Calculated properties

Hg2GeO4 (1 1 1) surface (Fddd, #70), Hg-terminated, with O beneath, from the bulk band edges | HSE06 hybrid DFT | ionization potential 7.02 eV
barium titanium oxide (BaTiO3) (C2221, #20), (0 0 1) facet, terminated by O (out of BaO3), with Ti beneath, from the bulk band edges | HSE06 hybrid DFT | ionization potential 9.13 eV
K4ThMo4O16 (I41/a), (100) surface, ending in O (out of MoO) over K, O, Mo (out of MoO) and 2 O, from the bulk band edges | r2SCAN meta-GGA | ionization potential 7.22 eV
KHgSbS3 (0 0 1) surface (C2/c, #15), K-terminated, with Sb beneath, from the bulk band edges | HSE06 hybrid DFT | ionization potential 4.82 eV
strontium manganite (SrMnO3) (C2221, #20), (0 0 1) facet, O-terminated, with Mn beneath, from the bulk band edges | HSE06 hybrid DFT | ionization potential 8.87 eV
Zn3Sb4O6F6 (1 1 0) surface (I-43m, #217), terminated by F (out of O2F2), with Zn2F2 beneath, from the bulk band edges | HSE06 hybrid DFT | ionization potential 8.38 eV
Zn2SnGeP4 (1 0 1) surface (I-4, #82), terminated by a half-occupied layer of P, with Zn, P and Ge beneath, from the bulk band edges | r2SCAN meta-GGA | ionization potential 5.09 eV
Cu2InAlSe4 (1 1 0) surface (I-4, #82), Se-terminated, with CuAl beneath, from the bulk band edges | HSE06 hybrid DFT | ionization potential 5.89 eV
ordered Mg0.75Cd0.25Te (1 0 0) surface (P-43m, #215), terminated by Cd (out of MgCd), with 2 Te beneath, from the bulk band edges | HSE06 hybrid DFT | ionization potential 6.05 eV
AgCrHfS4 (0 0 1) surface (Imma, #74), Ag-terminated, with Cr2S4 beneath, from the bulk band edges | r2SCAN meta-GGA | ionization potential 5.69 eV
BaPr2MnS5 (1 0 2) surface (I4/mcm, #140), Pr-terminated, with S beneath, from the bulk band edges | r2SCAN meta-GGA (remark: 4f levels left out) | ionization potential 4.88 eV
TaVO5 (1 0 0) surface (P21/c, #14), O-terminated, with V and O beneath, from the bulk band edges | r2SCAN meta-GGA | ionization potential 8.81 eV
Ca2Ti3O8 (1 1 0) surface (C2/m, #12), O-terminated, with O and CaTi beneath, from the bulk band edges | r2SCAN meta-GGA | ionization potential 6.43 eV
Bi2AlSe2BrCl4 (0 1 0) surface (P-1, #2), terminated by a half-occupied layer of Br, with Cl beneath, from the bulk band edges | r²SCAN+rVV10 | ionization potential 6.43 eV
Cu2GaAlSe4 (1 1 0) surface (I-4, #82), CuAlSe2-terminated, with CuGaSe2 beneath, from the bulk band edges | r2SCAN meta-GGA | ionization potential 5.24 eV
Bi4GeS7 (0 1 0) surface (Cm, #8), Bi4GeS7-terminated, with Bi4GeS7 beneath, from the bulk band edges | r²SCAN+rVV10 | ionization potential 5.07 eV
CaZrTeO6 (10-12) surface (P-31c, #163), O-terminated, with O, O and O beneath, from the bulk band edges | r2SCAN meta-GGA | ionization potential 7.68 eV
lanthanum yttrium oxide (LaYO3) (Ibca, #73), (0 1 1) facet, LaO-terminated, with O beneath, from the bulk band edges | HSE06 hybrid DFT | ionization potential 5.26 eV
ordered Ba0.75Ca0.25O (1 0 0) surface (Amm2, #38), Ba2O2-terminated, with BaCaO2 beneath, from the bulk band edges | HSE06 hybrid DFT | ionization potential 3.31 eV
Sr2MnGaO5 (Ima2), (110) surface, ending in half a plane of Mn over SrO, from the bulk band edges | HSE06 hybrid DFT | ionization potential 4.98 eV
Sr2LaCu2GaO7 (3 1 0) surface (Ima2, #46), Ga-terminated, with O beneath, from the bulk band edges | r2SCAN meta-GGA | ionization potential 4.17 eV
K4P2S6·4H2O (0 1 0) surface (P21/c, #14), K-terminated, with KS beneath, from the bulk band edges | r2SCAN meta-GGA | ionization potential 4.72 eV
hexagonal delafossite YCuO2 (21-30) surface, CuO2-terminated, with 2 Y beneath, from the bulk band edges | HSE06 hybrid DFT | ionization potential 5.07 eV
Na2(NH3)2B12H12 (P-3m1), (0001) surface, ending in 3 H over N and 3 H, from the bulk band edges | r²SCAN+rVV10 | ionization potential 5.63 eV
Ba6Ni5O15 (10-11) surface (R32, #155), O-terminated, with BaO beneath, from the bulk band edges | r²SCAN+U | ionization potential 4.52 eV
Ba2TiOF6 (Cc), (010) surface, ending in F over BaF, from the bulk band edges | HSE06 hybrid DFT | ionization potential 8.59 eV
CsLuCdTe3 (Cmcm), (010) surface, ending in half a plane of Cs over 2 Te, from the bulk band edges | r²SCAN+rVV10 | ionization potential 2.70 eV
SrCaTi2O6 (1 0 0) surface (Pmc21, #26), O-terminated, with Ti beneath, from the bulk band edges | HSE06 hybrid DFT | ionization potential 7.44 eV
B1 strontium sulphide (1 0 0) surface, SrS-terminated, with SrS beneath, from the bulk band edges | r²SCAN+rVV10 | ionization potential 4.84 eV
Ba2LaAlTe5 (Cmc21), (010) surface, ending in Te over Te, from the bulk band edges | HSE06 hybrid DFT | ionization potential 6.06 eV
wolframite-type scandium tantalate (0 1 1) surface, O-terminated, with Sc beneath, from the bulk band edges | HSE06 hybrid DFT | ionization potential 7.14 eV
MnTi2O4 (1 1 0) surface (I41/a, #88), Mn-terminated, with O beneath, from the bulk band edges | HSE06 hybrid DFT | ionization potential 4.55 eV